Simulation summary

With harmonic transition-state theory on RPBE//rev-vdW-DF2, we obtain for the reaction Ru(CH2CHCHCH2)(PhEt)* → Ru(CH2CHCHCH2)* + PhEt* on Ru(0001) precovered with 10.1 H per nm² (1.59 nm² cell, PhEt: ethylbenzene) (remark: the search may have missed a lower arrangement of the layer; may be too fast, as any rise to the separated fragments isn't counted) a log₁₀ of the reaction probability per gas-surface collision at 300 °C, without blocking by the layer of -5.6.
Calculations on breakdown of RhCl(CO)2* into RhCl(CO)* and CO* on an Rh(211) surface carrying a preadsorbed Cl layer of 5.6 atoms per nm² (simulation cell of 1.07 nm² in the surface plane) with harmonic transition-state theory on rev-vdW-DF2 (remark: this method missed its lab check on clean surfaces' barriers; the layer rearranges into a higher form than its reference, and a lower one may exist; any barrier to entering the layer is left out; may be too fast, as any rise to the separated fragments isn't counted) yield a log₁₀ of the reaction probability per gas-surface collision at 300 °C, without blocking by the layer of 0.0.
Calculations on the decomposition of *(CH3)2NNH2 to *N(CH3)2 and *NH2 on (CH3)3CN-modified Mo(110) ((CH3)3CN coverage 2.9 nm⁻²) (simulation cell of 1.75 nm² in the surface plane) with harmonic transition-state theory on r2SCAN+rVV10//rev-vdW-DF2 (remark: the same calculation in rev-vdW-DF2 missed its lab check on clean surfaces' barriers; any barrier to entering the layer is left out; may be too fast, as any rise to the separated fragments isn't counted) yield a log₁₀ of the reaction probability per gas-surface collision at 300 °C, without blocking by the layer of -3.0.
Calculations on the reaction Ir(EtCp)(chd)* → Ir(chd)* + (EtCp)* on Ir(111) precovered with 5.0 O per nm² (1.61 nm² cell, chd: 1,3-cyclohexadiene) with harmonic transition-state theory on rev-vdW-DF2 (remark: this method missed its lab check on clean surfaces' barriers; any barrier to entering the layer is left out; DFT didn't follow the whole path; may be too fast, as any rise to the separated fragments isn't counted) yield a log₁₀ of the reaction probability per gas-surface collision at 300 °C, without blocking by the layer of -2.1.
Calculations on the reaction SiHCl3* → SiHCl2* + Cl* on Si-terminated tetragonal MoSi2(112) precovered with 6.5 Br per nm² (1.24 nm² cell) with harmonic transition-state theory on optB88-vdW//rev-vdW-DF2 (remark: the same calculation in rev-vdW-DF2 missed its lab check on clean surfaces' barriers; the layer has a lower arrangement that the search missed; the barrier may be too high, as the path starts above the reactants' lowest state; the surface itself rearranges; counts from the reactant's rearranged layer; the top may be too high, as its layer is in a higher form than the reactant's) yield a log₁₀ of the reaction probability per gas-surface collision at 300 °C, without blocking by the layer of -21.2.
Calculations on the elementary step SiH3Cl(ads) → SiH3(ads) + Cl(ads) on CO-precovered (5.7 nm⁻²) δ-Ni2Si(100) with Ni termination, indexed in the b < a < c setting (simulation cell of 1.05 nm² in the surface plane) with harmonic transition-state theory on rev-vdW-DF2 (remark: this method missed its lab check on clean surfaces' barriers; the barrier may be too high, as the path starts above the reactants' lowest state; the layer rearranges into a higher form than its reference, and a lower one may exist; no saddle was found on the path) yield a log₁₀ of the reaction probability per gas-surface collision at 300 °C, without blocking by the layer of -0.1.
Calculations on the reaction Ni(acac)2* → Ni(CH3C(O)CC(CH3)O)(acac)* + H* on Al/Ni-terminated NiAl(110) precovered with 1.8 CH3CH(CH2)CH3 per nm² (1.64 nm² cell, acac: acetylacetonate) with harmonic transition-state theory on r2SCAN+rVV10//rev-vdW-DF2 (remark: the same calculation in rev-vdW-DF2 missed its lab check on clean surfaces' barriers; any barrier to entering the layer is left out; may be too fast, as any rise to the separated fragments isn't counted) yield a log₁₀ of the reaction probability per gas-surface collision at 300 °C, without blocking by the layer of -4.6.
Calculations on the dissociation of adsorbed CoCl2 into adsorbed CoCl and Cl on Al/Co-terminated CoAl(110) with 14.3 preadsorbed Al atoms per nm² (simulation cell of 0.91 nm² in the surface plane) with harmonic transition-state theory on optB88-vdW//rev-vdW-DF2 (remark: the same calculation in rev-vdW-DF2 missed its lab check on clean surfaces' barriers) yield a reactive sticking coefficient at 300 °C (log10) of 0.0.
Calculations on the reaction TiCl4* → TiCl3* + Cl* on Si-terminated C54-TiSi2(111) precovered with 17.6 H per nm² (1.36 nm² cell) with harmonic transition-state theory on r2SCAN+rVV10//rev-vdW-DF2 (remark: the same calculation in rev-vdW-DF2 missed its lab check on clean surfaces' barriers; the layer has a lower arrangement that the search missed; the barrier may be too high, as the path starts above the reactants' lowest state; the surface itself rearranges; the search may have missed a lower arrangement of the layer; may include a further rebuilding of the surface; may be too fast, as any rise to the separated fragments isn't counted) yield a log₁₀ of the reaction probability per gas-surface collision at 300 °C, without blocking by the layer of -6.5.